Simulation summary

We ran TASK on Cs2InH5 (P4/mmm, No. 123) (+2% uniaxial deformation along [110], cell otherwise fixed) and found that its me* is 0.48 m₀.

We ran DFT-PBEsol on Ga2Si2O7 (C2/m, No. 12) and found that its me* is 0.38 m₀.

When cubic perovskite NaNbO3 is calculated with r2SCAN+D3(BJ) (remark: doubtful), the me* is 0.42 m₀.

We ran DFT-r2SCAN on BaCa5O6 (C2/m, No. 12) (+3% biaxial (001) strain at constant perpendicular cell length) (remark: doubtful) and found that its me* is 0.58 m₀.

We ran rev-vdW-DF2 on ordered W0.25Mo0.75Se2 (P-6m2, No. 187) ((0001) biaxial strain, ε = -1%) and found that its me* is 0.52 m₀.

We ran vdW-DF-C09 on Pb2TiSiO6 (P4/mmm, No. 123) (remark: doubtful) and found that its me* is 0.60 m₀.

We ran DFT (LDA) on ScHfNO2 (I2_12_12_1, No. 24) and found that its me* is 0.59 m₀.

When AuNCO (Cmcm, No. 63) is calculated with r2SCAN+rVV10, the me* is 0.77 m₀.

We ran DFT-HSE06 on AgBSe2 (C2/c) (remark: doubtful) and found that its me* is 0.43 m₀.

We ran DFT-r2SCAN on dolomite (CaMgC2O6) and found that its me* is 1.66 m₀.

When Cs3MoO3H3 (R3) (on the lattice of Cs3MoO3F3) is calculated with DFT-r2SCAN, the me* is 1.16 m₀.

We ran revTPSS on Ca3Ga3Si2SbO14 (P321) and found that its me* is 0.42 m₀.

When Kr (Fm-3m, No. 225) ((111) biaxial strain, ε = +3%) is calculated with DFT (LDA), the me* is 0.52 m₀. As measured, unstrained Kr (solid, Fm-3m) has an electron mass of 0.5 m_e (from Wannier series of methyl iodide impurity, impurity absorption spectra).

When CdMnS2 (Cm, No. 8) is calculated with DFT (LDA), the me* is 1.24 m₀.

We ran DFT-PBEsol on Sr3HfTiO7 (I4mm, No. 107) and found that its me* is 0.65 m₀.

When C14H18Ag2Cl4N2 (C2/m) (-1.5% biaxial strain in the (001) plane) is calculated with r2SCAN+D3(BJ) (remark: doubtful), the me* is 1.51 m₀.

We ran HISS on C9H11ClN2O (P-1, No. 2) (remark: doubtful) and found that its me* is 4.25 m₀.

We ran HSE06+D3(BJ) on C6H6BrN (P21/m) (at 1.5 GPa) (remark: doubtful) and found that its me* is 2.79 m₀.

We ran DFT (LDA) on InGeTe3 (R-3, No. 148) and found that its me* is 0.08 m₀.

When CH6N4O4 (P21/c) (at 8 GPa) is calculated with r2SCAN+D4, the me* is 3.05 m₀.

We ran HSE06+D3 on Hf2SnSSe5 (P3m1) (+1% biaxial strain in the (0001) plane) and found that its me* is 0.44 m₀.

We ran DFT (LDA) on BaMgF4 (Cmcm, No. 63) (+1% uniaxial strain parallel to [010]) and found that its me* is 0.49 m₀.

When LiCd2InSe4 (I-42m, No. 121) ((001) biaxial strain, ε = +3%) is calculated with vdW-DF, the me* is 0.14 m₀.

We ran DFT-PBEsol on KMg4PAs2 (P4/mmm, No. 123) (P = 4 GPa) (remark: doubtful) and found that its me* is 0.28 m₀.

When InSbS2 (C2/m, No. 12) is calculated with DFT-r2SCAN, the me* is 0.18 m₀.

When HgInTeI (P3m1) (-1.6% biaxial strain in the (0001) plane) is calculated with MGGAC (remark: doubtful), the me* is 0.51 m₀.

When C6H2Cl2O4 (P21/c) (+2% biaxial strain in the (001) plane, other dimensions held) is calculated with DFT-r2SCAN, the me* is 3.79 m₀.

We ran DFT-PBEsol on YSO (P1) and found that its me* is 0.91 m₀.

We ran DFT-r2SCAN on ordered Cd0.4Mg0.6Te (I-4m2, No. 119) and found that its me* is 0.16 m₀.

We ran rev-vdW-DF2 on C2N2S3 (Pnma, No. 62) (P = 8 GPa) and found that its me* is 0.65 m₀.

We ran DFT-r2SCAN on Mg2Zn3O5 (Imm2) and found that its me* is 0.28 m₀.

When CsAuZnSe2 (Cmme, No. 67) is calculated with DFT-r2SCAN, the me* is 0.34 m₀.